Simulation summary

formula  symmetry  case  method  remark  total magnetic moment per atom [Bohr magnetons per atom]
MgPd3Ni2  P-3m1  -  WC  -  0.24
RuLaBa2O6  R-3, #148  +2% uniaxial strain parallel to [11-20]  mTASK  not the ground state  0.30
TiMn2CdO6  R3, #146  -  LAK  -  0.80
GaNi2Pd  P4/mmm, #123  with the lattice vectors of PdNi2Al  r2SCAN+rVV10  -  0.23